Calculated properties

Task: estimate the HSE06 ΔSCF on r2SCAN geometries result for the Li–Sn complex (Li_Ga–Sn_Ga) in wurtzite gallium nitride (charge -1, atom: N with 2 Ga at 1.90 Å, 1 Sn at 1.99 Å and 1 Li at 2.05 Å, 2.0 Å from the defect) (remark: such values missed their lab check).
Answer: core-level N 1s binding-energy shift (relative to the perfect crystal) -0.89 eV

Task: estimate the HSE06 ΔSCF result for an N atom (bonded to 3 Si at 1.71 to 1.89 Å; 2.4 Å from the defect's centre; 1.1 Å into the amorphous SiO2 from the interface at the Si face (0001) of 4H-SiC) at interstitial H (charge -1; 2.1 Å into the amorphous SiO2 from the interface at the Si face (0001) of 4H-SiC) in a stack of nitrided SiO2 on the polar faces of 4H-SiC (remark: atoms' shifts narrowly missed their lab check; one small model of the interface).
Answer: core-level N 1s binding-energy shift (relative to the same atom without the defect) -1.82 eV

Task: estimate the r2SCAN ΔSCF on r2SCAN+rVV10 geometries result for an N atom (in C4H13N2O3Si; bonded to 2 C and Si; accepting an H bond from O) of the adsorbed product of the step O-SiH(NMe2)2* + O3 → O-Si(NMe2)2(OOOH)* (earlier: SiH(NMe2)3 binds at O-H and loses NMe2 as HNMe2) on α-cristobalite SiO₂(101) surface with 4.9 single silanol groups per nm² (coverage 0.61 per nm²) (remark: not checked against measurements; the product may have lower forms).
Answer: core-level N 1s binding-energy shift (relative to N bonded to 2 C and Si in gaseous SiH(NMe2)3) 0.86 eV, initial-state part of the N 1s shift (relative to N bonded to 2 C and Si in gaseous SiH(NMe2)3) 1.58 eV and final-state (screening) part of the N 1s shift (relative to N bonded to 2 C and Si in gaseous SiH(NMe2)3) -0.72 eV

Task: estimate the PBEsol ΔSCF on r2SCAN+rVV10 geometries result for an N atom (bonded to 2 C and Sn, and to Si of the surface) of intact adsorbed Sn(NMe2)4 on (2×1)-reconstructed Si(100) surface with each dimer atom capped by one F (coverage 0.85 per nm²) (remark: not checked against measurements; at best metastable, as a reacted form is lower).
Answer: core-level N 1s binding-energy shift (relative to N bonded to 2 C and Sn in gaseous Sn(NMe2)4) 1.86 eV

Task: estimate the HSE06 ΔSCF result for an N atom (bonded to 2 Si at 1.63 Å with an angle of 121°; 3.8 Å from the defect's centre; 3.4 Å into the amorphous Si3N4 from the interface) at a Si dangling bond (backed by three N) with B in place of the Si (charge -2; 6.6 Å into the amorphous Si3N4 from the interface) in a stack of SiO2 on Si3N4 (remark: atoms' shifts narrowly missed their lab check; one small model of the interface; its carriers may lie in a trap of the stack's own).
Answer: core-level N 1s binding-energy shift (relative to the same atom without the defect) -3.13 eV

Task: estimate the r2SCAN ΔSCF on r2SCAN+rVV10 geometries result for an N atom (in C6H14N; bonded to 2 C, and to Ti of the surface) of the adsorbed product of the step SiH3* → SiH2* + H* (earlier: SiH3(NiPr2) dissociates at its bond to NiPr2) on pristine anatase TiO₂(101) (coverage 0.86 per nm²) (remark: not checked against measurements; the product may have lower forms).
Answer: core-level N 1s binding-energy shift (relative to N bonded to 2 C and Si in gaseous SiH3(NiPr2)) -0.99 eV, initial-state part of the N 1s shift (relative to N bonded to 2 C and Si in gaseous SiH3(NiPr2)) 1.15 eV and final-state (screening) part of the N 1s shift (relative to N bonded to 2 C and Si in gaseous SiH3(NiPr2)) -2.14 eV

Q: What does r2SCAN ΔSCF give for the Mg–Mg complex (Mg_Si–Mg_Si) in β-silicon nitride (charge -2, atom: N with 2 Si at 1.62 to 1.65 Å and 1 Mg at 1.93 Å, 1.9 Å from the defect) (remark: such values missed their lab check)?
A: The core-level N 1s binding-energy shift (relative to the same site in the perfect crystal) is -2.56 eV, the core-level N 1s binding-energy shift (relative to the mean over N's sites in the perfect crystal) is -2.46 eV, the initial-state part of the N 1s shift (relative to the same site in the perfect crystal) is -2.62 eV and the final-state (screening) part of the N 1s shift (relative to the same site in the perfect crystal) is 0.06 eV.

Task: estimate the PBEsol ΔSCF on r2SCAN+rVV10 geometries result for an N atom (in NH2; bonded to 2 H, and to 2 Ni of the surface; one of 2 alike) of the adsorbed product of the step N2H4 → NH2* + NH2* (N2H4 dissociates at its N-N bond) on clean Ni(111) surface (coverage 1.20 per nm²) (remark: not checked against measurements; the product may have lower forms).
Answer: core-level N 1s binding-energy shift (relative to N bonded to 2 H and N in gaseous N2H4, after adding the adsorbate-free surface's work function) -2.73 eV

Task: estimate the PBEsol ΔSCF on r2SCAN+rVV10 geometries result for an N atom (in C4H12N2Ti; bonded to 2 C and Ti) of the adsorbed product of the step Ti(NMe2)3* → Ti(NMe2)2* + NMe2* (earlier: Ti(NMe2)4 dissociates at its bond to NMe2) on clean Mo(110) surface (coverage 0.89 per nm²) (remark: not checked against measurements; the product may have lower forms; the hole is probably overscreened in this small cell).
Answer: core-level N 1s binding-energy shift (relative to N bonded to 2 C and Ti in gaseous Ti(NMe2)4, after adding the adsorbate-free surface's work function) -0.22 eV

Q: What does PBEsol ΔSCF on r2SCAN+rVV10 geometries give for an N atom (in C12H33N4Zr; bonded to 2 C and Zr; one of 2 alike) of reacted Zr(NEtMe)4 (turned into C12H33N4Zr (with H from the slab, on Ga and O)) on amorphous InGaZnO₄ with a surface OH density of 6.9 nm⁻² (coverage 0.43 per nm²) (remark: not checked against measurements; one small patch, and a learned potential made the glass; the surface is metastable, as it has a lower form; other products may be lower)?
A: The core-level N 1s binding-energy shift (relative to N bonded to 2 C and Zr in gaseous Zr(NEtMe)4) is -0.81 eV.

Q: What does r2SCAN ΔSCF on r2SCAN+rVV10 geometries give for an N atom (bonded to 2 C and Hf) of intact adsorbed Hf(NEtMe)4 on bare W(110) (coverage 0.67 per nm²) (remark: not checked against measurements; the hole is probably overscreened in this small cell; a charge-transfer final state, so the main line may lie higher)?
A: The core-level N 1s binding-energy shift (relative to N bonded to 2 C and Hf in gaseous Hf(NEtMe)4, after adding the adsorbate-free surface's work function) is 0.25 eV and the final-state (screening) part of the N 1s shift (relative to N bonded to 2 C and Hf in gaseous Hf(NEtMe)4, after adding the adsorbate-free surface's work function) is -1.52 eV.

Task: estimate the r2SCAN ΔSCF on r2SCAN+rVV10 geometries result for an N atom (in C8H24N4Ta; bonded to 2 C and Ta; N-C 1.44 to 1.46 Å, N-Ta 2.00 Å; one of 3 alike) of reacted Ta(NMe2)5 (split into C8H24N4Ta (on Ge) and C2H6N (on Ge)) on clean (100) surface of germanium with p(2×2) ordering of buckled dimers (coverage 0.78 per nm²) (remark: not checked against measurements; other products may be lower).
Answer: core-level N 1s binding-energy shift (relative to N bonded to 2 C and Ta in gaseous Ta(NMe2)5, a mean over 5 such atoms) 0.18 eV, initial-state part of the N 1s shift (relative to N bonded to 2 C and Ta in gaseous Ta(NMe2)5, a mean over 5 such atoms) 1.73 eV and final-state (screening) part of the N 1s shift (relative to N bonded to 2 C and Ta in gaseous Ta(NMe2)5, a mean over 5 such atoms) -1.55 eV